Computed values

* (101) face of alpha-cristobalite SiO<sub>2</sub> carrying 4.9 hydroxyls per square nanometre as single silanols, C atom (in C6H20Hf2N3O3; bonded to 3 H and N; one of 6 alike) of the adsorbed product of the step Hf-O-H* + Hf(NMe2)4 → Hf-O-Hf(NMe2)3* + HNMe2 (earlier: HfCl4 binds at O-H and loses Cl as HCl, then H2O replaces the grafted group's Cl with OH, releasing HCl (three times)), areal coverage of 0.61 per square nanometer: PBEsol ΔSCF on r2SCAN+rVV10 geometries (remark: not checked against measurements; the product may have lower forms) core-level C 1s binding-energy shift (relative to C bonded to 3 H and N in gaseous Hf(NMe2)4) -0.27 eV
* the reaction AlH3* → AlH2* + H* on Al/Ir-terminated IrAl(110): harmonic transition-state theory on RPBE//rev-vdW-DF2 log10 of the reaction probability per collision from the gas (300 °C) 0.0
* monoclinic (P21/c) ZrO2 with Sr on 3.12% of the cation sites and compensating vacancies on 1.56% of the O sites, clamped to the polar phase's (001) plane at -2% biaxial strain, in its own lowest orientation, one quasi-random Zr31SrO63 cell: r2SCAN+rVV10 monoclinic angle 97.7 degrees, volume per cation site 34.20 Å³, mean in-plane stress (positive if tensile) -9.2 GPa
* silicon (001) (clean, 2x1 reconstruction), band of the bend of SiH bonded to three Si (2 modes per cell) at the reacting site after the step SiH4(g) → SiH3* + H* (at neighbouring atoms of two dimers in one row (bare Si and bare Ge)), computational cell 2.4 nm² in area: rev-vdW-DF2 (remark: not checked against measurements; the product may have lower forms) infrared intensity (per cell, field normal to the surface) 0.0 km/mol
* β-silicon nitride, carbon at an interstitial site, charge +3, spin 1/2, about Cs symmetry, nucleus: N with 3 Si at 1.72 to 1.75 Å, 2.61 Å from the atom with the most spin: DD-PBE0 on HSE06 geometries isotropic ¹⁴N hyperfine coupling a 4.19 MHz, axial ¹⁴N hyperfine coupling b (A∥ = a + 2b) 1.14 MHz, quadrupole coupling eQVzz/h of ¹⁴N -2.22 MHz, net spin on the atom (in its Voronoi cell) 0.021 electrons
* [Si(C<sub>2</sub>HO<sub>4</sub>)(OH)<sub>3</sub>(H<sub>2</sub>O)] dissolved in water, trigonal bipyramidal, singlet, ligand bound by 1 carboxyl O, protonated at carboxyl O; ligand, in any protonation state: oxalate: B3LYP-D4/C-PCM with no outer waters bond length from Si to the ligand's carboxyl O 1.807 Å, bond length from Si to hydroxide 1.645 Å, bond length from Si to water 2.000 Å
* amorphous InGaZnO4 (cooled at 270 K/ps), O atom (bonded to 2 In and 1 Ga; 3.21 Å from the defect) at interstitial H (charge -1; as H on metal; nearest metals Ga at 1.7 Å, Zn at 1.8 Å, Zn at 2.6 Å, In at 3.0 Å and Ga at 3.1 Å): HSE06 on r2SCAN geometries (remark: such values missed their lab check; a learned potential made the glass; usually not the lowest form at this charge) quadrupole coupling C_Q of ¹⁷O 5.35 MHz
* amorphous HfO<sub>2</sub> surface with an OH density of 6.7 nm⁻², reaction C2H5* → C2H4 + H* at a full inhibitor layer of iodoethane (bound by EtI → C2H5* + I*; 1.7 per nm²), 1.19 nm² of surface per supercell: ωB97M-V//r2SCAN+rVV10 (remark: r2SCAN+rVV10 missed its lab check on layers' densities and losses; one patch of a glass that a learned potential made) activation barrier 2.29 eV, reaction energy (to the adsorbed products) 1.01 eV, reaction energy (to the separated products) 1.51 eV, desorption energy of the gaseous product 0.50 eV
* 2H-WS2 (P63/mmc) with Cl on 1.56% of the S sites (5.7×10²⁰ cm⁻³), bulk layered crystal, periodic array of neutral dopants, at the undoped r2SCAN+rVV10 lattice, no spin-orbit coupling: LAK on r2SCAN+rVV10 geometries (remark: not checked against measurements; its carriers are neither clearly free nor bound) magnetic moment per dopant 0.88 μB, magnetic moment on Cl 0.04 μB, magnetic moment on Cl's neighbors 0.61 μB
* the reaction cyclo[C(CH3)(O)CHCHCHCHCH]* → PhMe* + O* on Mo(110): harmonic transition-state theory on rev-vdW-DF2 (remark: this method missed its lab check on barriers) log10 of the forward rate constant in s⁻¹ (200 °C) 12.1, log10 of the forward rate constant in s⁻¹ (300 °C) 12.3, log10 of the forward rate constant in s⁻¹ (400 °C) 12.5, log10 of the backward rate constant in s⁻¹ (300 °C, per site at unit coverages) -4.1
* Cu_4 cluster on the clean NiAl(110) surface, lowest-lying isomer found, unreacted with the support: RPBE (remark: the same calculation in r2SCAN+rVV10 missed its lab check) binding energy per atom against isolated adatoms (positive if bound) 0.11 eV, energy to detach one atom as an isolated adatom 0.18 eV, energy per atom relative to the bulk metal 0.34 eV, binding energy per atom against free atoms (positive if bound) 2.70 eV, energy to split into adsorbed clusters of 2 and 2 atoms 0.23 eV
* isolated slab with 8 metal-atom layers built from bulk P21/c ZrO<sub>2</sub> in the (011) orientation, +3% in-plane biaxial strain, unpassivated: one-shot HSE06 on r2SCAN+rVV10 orbitals and geometries (remark: not checked against measurements; the k-mesh can miss a band edge) electron affinity (from the bulk band edge, mean of both faces) 1.58 eV
* single Mo adatom on the Ru_0.75Ni_0.25 top layer of Ru(0001): transition-state theory on RPBE with r2SCAN+rVV10's prefactor (remark: not checked against measurements; the added element's arrangement is assumed) rate per path of hopping in the easiest direction (25 °C) 0.033 s⁻¹, rate per path of hopping in the easiest direction (100 °C) 21 s⁻¹, rate per path of hopping in the easiest direction (250 °C) 33000 s⁻¹, rate per path of hopping in the easiest direction (400 °C) 2e+06 s⁻¹
* gas-phase dissociative electron attachment e⁻ + As(OEt) → As + OEt⁻: r2SCAN-D4//ωB97X-D3(BJ) (remark: not checked against measurements) thermochemical threshold energy at 0 K 1.15 eV
* Pca2₁ HfO<sub>2</sub> with 3.12% Ca on cation sites, compensated by vacancies on 1.56% of O sites, in-plane lattice fixed to the polar phase's (111) plane at +1% biaxial strain, most stable orientation of this phase, one Hf<sub>31</sub>CaO<sub>63</sub> special quasirandom structure: r2SCAN+rVV10 mean Bader charge of Ca 1.58 e, mean Bader charge of Hf 2.73 e, mean Bader charge of O -1.37 e
* amorphous La<sub>2</sub>O<sub>3</sub> on an amorphous SiO<sub>2</sub> substrate, O atom (bonded to 2 Si at 1.59 to 1.60 Å with an angle of 148°; 5.6 Å into the amorphous SiO2 from the interface) in a stack: r2SCAN ΔSCF on HSE06 geometries (remark: atoms' shifts narrowly missed their lab check; one small model of the interface; includes this model's interface dipole) core-level O 1s binding-energy shift (relative to the mean line inside the amorphous La2O3) 4.25 eV